At the r2SCAN+rVV10 + harmonic transition-state theory on rescaled r2SCAN geometries and vibrations level, Cl migration by the interstitial mechanism in WSi2 (I4/mmm) (in the fastest direction, within the (001) plane, under 1 bar each of HCl and H2, as if the solution stayed dilute and no compound formed) (remark: not checked against measurements) shows a log10 permeability in atoms/(m·s) at 100 °C of -135.6, a log10 permeability in atoms/(m·s) at 400 °C of -67.5 and a log10 permeability in atoms/(m·s) at 800 °C of -35.9.